F2HfO6P2 (space group No. 164)
functional: r²SCAN+rVV10
calculated direct gap Eg,dir with spin-orbit coupling included: 5.44 eV